{"formula": "ordered NbBr3.5Cl0.5", "sg": "#8", "xc": "r2SCAN+rVV10", "mean distance from the Nb site to its 7 nearest neighbours [Å]": 2.626}
{"formula": "Pd2NbZrSi4", "sg": "#6", "xc": "DFT-PBEsol", "mean distance from the Nb site to its 7 nearest neighbours [Å]": 2.620}